Simulation summary

formula  space group  system  functional  remark  result
Y3Sc2In2N7  I4/mmm  -  DFT-r2SCAN  -  directional harmonic mean hole mass ⟨1/mh*⟩⁻¹ 0.406 m_e
K2AuCuSe2  C2/m  +0.75% equibiaxial strain in (010)  DFT-PBEsol  doubtful  directional harmonic mean hole mass ⟨1/mh*⟩⁻¹ 0.370 m_e
LN-type zinc tin trioxide  -  +1.5% equibiaxial strain in (11-20)  BEEF-vdW  -  directional harmonic mean hole mass ⟨1/mh*⟩⁻¹ 2.599 m_e; E_strain 3.942 meV/atom; avg. in-plane stress (+ = tension) 3.707 GPa
C4H5N2O3P  P2_1/c  -  r²SCAN+D3(BJ)  doubtful  directional harmonic mean hole mass ⟨1/mh*⟩⁻¹ 2.856 m_e
Cs2NiBi2  Cmcm  -  DFT-r2SCAN  doubtful  directional harmonic mean hole mass ⟨1/mh*⟩⁻¹ 2.685 m_e
Ca3SnHf2O9  P4/mmm  at p = 1.5 GPa  DFT-r2SCAN  -  directional harmonic mean hole mass ⟨1/mh*⟩⁻¹ 1.354 m_e
Cs2InBr5  P4/mmm  -  PBEsol+D3(BJ)  doubtful  directional harmonic mean hole mass ⟨1/mh*⟩⁻¹ 1.321 m_e
K3NbO2SeS  Cmc2_1  -  DFT-PBEsol  -  directional harmonic mean hole mass ⟨1/mh*⟩⁻¹ 1.787 m_e; energy relative to the ordered Cm structure 0.235 meV/atom
ScAl3N4  R3m  -2.25% biaxial strain in the (11-20) plane, other dimensions held  AK13  doubtful  directional harmonic mean hole mass ⟨1/mh*⟩⁻¹ 3.477 m_e
MnNiTe2O8  P-3m1  -  mTASK  doubtful  directional harmonic mean hole mass ⟨1/mh*⟩⁻¹ 0.616 m_e
C3H3IO2  Cmce  at 2 GPa  vdW-DF-cx  -  directional harmonic mean hole mass ⟨1/mh*⟩⁻¹ 2.132 m_e
SrCu3InTe4  Ama2  -  DFT-PBEsol  -  directional harmonic mean hole mass ⟨1/mh*⟩⁻¹ 0.154 m_e